Simulation summary

The (111) surface of Ca8Rh (Fm-3m) (19.1 Å film) was studied in HISS (remark: doubtful: it includes the strain energy of another functional's geometry), where its surface formation energy equals 0.39 J/m^2. Within hybrid DFT (HSE06), the (100) YPd₅Al₂ surface (I4/mmm, #139) (slab thickness = 8.2 Å) (remark: doubtful: it includes the strain energy of another functional's geometry) is found to have a surface formation energy of 1.57 J/m^2. the (100) NpPd₂Ge₂ surface (I4/mmm, #139) (slab thickness = 4.1 Å) was studied in PBEsol+SOC, where its surface formation energy equals 1.40 J/m^2. Within hybrid DFT (HSE06), the (110) ordered Hf₀.₆Zr₀.₄C surface (I4/mmm, #139) (slab thickness = 6.9 Å) (remark: doubtful: it includes the strain energy of another functional's geometry) is found to have a surface formation energy of 1.82 J/m^2. Within hybrid DFT (HSE06), the (112̄0) MgAcReO₆ surface (P312, #149) (slab thickness = 7.9 Å) (remark: doubtful: it includes the strain energy of another functional's geometry) is found to have a surface formation energy of 0.86 J/m^2. The (110) surface of TaW5Mo4 (P4/mmm) (4.5 Å film) was studied in PET-OMAD-S (machine-learned potential), where its surface formation energy equals 3.11 J/m^2. the (100) La₃IrPt₂ surface (C2/m, #12) (slab thickness = 6.9 Å) was studied in DFT (PBEsol), where its surface formation energy equals 1.13 J/m^2. Within hybrid DFT (HSE06), the (110) ordered InP₀.₅Sb₀.₅ surface (Amm2, #38) (slab thickness = 9.1 Å) (remark: doubtful: it includes the strain energy of another functional's geometry) is found to have a surface formation energy of 0.19 J/m^2. Within HISS, the (001) YCu₄ surface (I4/mmm, #139) (slab thickness = 6.7 Å) (remark: doubtful: it includes the strain energy of another functional's geometry) is found to have a surface formation energy of 1.21 J/m^2. Within WC, the (10-10) surface of Sr2Mg6Zn3 (P-62m) (22.1 Å film) (remark: doubtful: it includes the strain energy of another functional's geometry) is found to have a surface formation energy of 0.87 J/m^2. Within DFT (r2SCAN), the (110) Ti₂MoFe surface (P4/mmm, #123) (slab thickness = 6.4 Å) (remark: doubtful) is found to have a surface formation energy of 2.28 J/m^2. the (100) YAu₂Al₂ surface (I4/mmm, #139) (slab thickness = 8.2 Å) was studied in hybrid DFT (HSE06) (remark: doubtful: it includes the strain energy of another functional's geometry), where its surface formation energy equals 1.36 J/m^2. the (100) HfRuSi surface (Pnma, #62) (slab thickness = 15.9 Å) was studied in BLYP (remark: doubtful: it includes the strain energy of another functional's geometry), where its surface formation energy equals 2.12 J/m^2. the (100) Co₃Ag₂Cu₂ surface (I4mm, #107) (slab thickness = 6.6 Å) was studied in MACE-MPA-0 (machine-learned potential), where its surface formation energy equals 1.40 J/m^2. the (101) Ti₂Ag surface (I4/mmm, #139) (slab thickness = 8.4 Å) was studied in PET-OMAD-S (machine-learned potential), where its surface formation energy equals 2.04 J/m^2. the (110) HfZr₄N surface (P1̄, #2) (slab thickness = 3.7 Å) was studied in hybrid DFT (HSE06) (remark: doubtful: it includes the strain energy of another functional's geometry), where its surface formation energy equals 1.98 J/m^2. the (101̄1) Ca₅Pb₃ surface (P6₃/mcm, #193) (slab thickness = 10.4 Å) was studied in hybrid DFT (HSE06) (remark: doubtful: it includes the strain energy of another functional's geometry), where its surface formation energy equals 0.57 J/m^2. Within hybrid DFT (HSE06), the (112̄0) ordered Mg₀.₂₅Cd₀.₅Hg₀.₂₅Te surface (P3m1, #156) (slab thickness = 6.9 Å) is found to have a surface formation energy of 0.22 J/m^2. The (100) surface of BaGa3Al (I4mm) (11.4 Å film) was studied in N12 (remark: doubtful: it includes the strain energy of another functional's geometry), where its surface formation energy equals 0.83 J/m^2. the (110) Hf₃MoRu₂ surface (P4/mmm, #123) (slab thickness = 11.4 Å) was studied in MS-B86bl (remark: doubtful: it includes the strain energy of another functional's geometry), where its surface formation energy equals 2.47 J/m^2. Within DFT-LDA, the (100) Zr₂AlSi₂ surface (Immm, #71) (slab thickness = 3.9 Å) (remark: doubtful: it includes the strain energy of another functional's geometry) is found to have a surface formation energy of 1.98 J/m^2. The (11-20) surface of NiCuAl2 (R3m) (6.8 Å film) was studied in EAM (force field), where its surface formation energy equals 1.35 J/m^2. Within AM05, the (100) surface of MgAuZn2 (I-4m2) (6.1 Å film) is found to have a surface formation energy of 1.33 J/m^2. Within OFR2, the (001) surface of LaSbO4 (I41/a) (11.6 Å film) (remark: doubtful: it includes the strain energy of another functional's geometry) is found to have a surface formation energy of 0.90 J/m^2. Within DFT (PBEsol), the (112̄0) Lu₂Te₃ surface (R3̄, #148) (slab thickness = 11.0 Å) is found to have a surface formation energy of 0.61 J/m^2. Within PET-OMAD-S (machine-learned potential), the (100) surface of YPt3P (I4mm) (5.9 Å film) is found to have a surface formation energy of 1.56 J/m^2. the (101̄0) MgTiN₂ surface (R3̄m, #166) (slab thickness = 5.2 Å) was studied in DFT (r2SCAN), where its surface formation energy equals 2.95 J/m^2. the (100) Cr₃NAs surface (I4/mcm, #140) (slab thickness = 10.5 Å) was studied in DFT (r2SCAN) (remark: doubtful: the cells may be in different spin or electronic states, so their differences needn't come from the stated change), where its surface formation energy equals 0.74 J/m^2. the (101̄0) Sc₄AgIn₂Ga surface (R3̄m, #166) (slab thickness = 7.0 Å) was studied in DFT (r2SCAN), where its surface formation energy equals 1.26 J/m^2. the (112̄0) V₄AuSiC₂ surface (P6̄m2, #187) (slab thickness = 4.4 Å) was studied in DFT (r2SCAN), where its surface formation energy equals 2.47 J/m^2. the (100) ordered Zr₀.₂₅Ti₀.₇₅N surface (I4/mmm, #139) (slab thickness = 8.6 Å) was studied in DFT (r2SCAN), where its surface formation energy equals 1.45 J/m^2. The (0001) surface of TaSn2 (P6222) (4.9 Å film) was studied in optPBE-vdW (remark: doubtful: it includes the strain energy of another functional's geometry), where its surface formation energy equals 1.07 J/m^2.